compound & space group & system & method & remark & result \\
\hline
Ba$_{3}$YSb$_{2}$O$_{9}$ & P$\bar{3}$m1 & $\mathrm{Y_{Ba}}^{0}$ (site 1 of 2), 30-atom host supercell & HSE06 hybrid DFT & doubtful: the cell's symmetry or starting geometry may have kept it from a lower structure & density of states N(E) averaged over approximately E$_{F}$ ± 0.4 eV 0.058 states/eV per atom \\
Nb$_{3}$S$_{4}$ & P6$_{3}$/m & - & DFT-LDA & - & density of states N(E) averaged over approximately E$_{F}$ ± 0.4 eV 0.451 states/eV per atom \\
Mg$_{12}$PtIn$_{3}$ & P4/mmm & $\mathrm{In_{i}}^{0}$, 32-atom host supercell & r2SCAN+D3(BJ)+SOC & - & density of states N(E) averaged over approximately E$_{F}$ ± 0.4 eV 0.370 states/eV per atom \\
HfCu$_{4}$Zn$_{4}$ & I4/mmm & - & DFT (PBEsol) & - & density of states N(E) averaged over approximately E$_{F}$ ± 0.4 eV 0.342 states/eV per atom \\
LaNi2GeSb & P4/nmm & - & vdW-DF2 & - & density of states N(E) averaged over approximately E$_{F}$ ± 0.4 eV 0.538 states/eV per atom \\
La$_{2}$Co$_{4}$Ge$_{3}$P & P4mm & $\mathrm{Y_{La}}$ (next to 8 Co, 6 Ge, 4 La and 4 P), on 1 of 6 sublattice sites & DFT (PBEsol) & - & density of states N(E) averaged over approximately E$_{F}$ ± 0.4 eV 0.759 states/eV per atom; spin polarization around the Fermi energy 8.80 %; total spin moment m$_{s}$ of the cell 3.507 Bohr magnetons; maximum site-projected spin moment 0.565 Bohr magnetons \\
HfTiNbN3 & P3m1 & B substituting for N (next to 3 Hf and 3 Nb), 1 in 27 & SCAN+rVV10 & doubtful: the result may have an error that comes from the set-up or the analysis & density of states N(E) averaged over approximately E$_{F}$ ± 0.4 eV 0.351 states/eV per atom \\
CsCl-type RuSi & Pm-3m & Pb substituting for Ru, 6.25% Pb & SCAN+rVV10 & - & density of states N(E) averaged over approximately E$_{F}$ ± 0.4 eV 0.281 states/eV per atom \\
CuInSn$_{2}$ & P4/mmm & - & HSEsol & - & density of states N(E) averaged over approximately E$_{F}$ ± 0.4 eV 0.345 states/eV per atom \\
Pd$_{2}$AuAgSn$_{4}$ & P$\bar{3}$m1 & $\mathrm{V_{Au}}^{0}$, 32-atom host supercell & DFT (PBEsol) & - & density of states N(E) averaged over approximately E$_{F}$ ± 0.4 eV 0.430 states/eV per atom \\
ZrNiCuAl & P$\bar{3}$m1 & $\mathrm{Ga_{Al}}$ (next to 6 Ni), on 1 of 8 sublattice sites & HSE06 hybrid DFT & - & density of states N(E) averaged over approximately E$_{F}$ ± 0.4 eV 0.395 states/eV per atom \\
TiCr2 & Fd-3m & Sb substituting for Ti, 12.5% Sb & DFT (PBEsol) & - & density of states N(E) averaged over approximately E$_{F}$ ± 0.4 eV 0.680 states/eV per atom \\